Within DFT (r2SCAN), Nb3MoCo2Ni2Si4 (Pm) is found to have a crystal density of 7.61 g/cm3, an energy above the lowest-energy combination of other phases of 11 meV/atom, a cohesion energy of 5.85 eV/atom and a DOS(EF) of 0.45 per eV per atom.
Within DFT (r2SCAN), Hf3Pd3Sb4 (hafnium palladium antimonide) (I-43d) is found to have a bulk modulus of 128 GPa.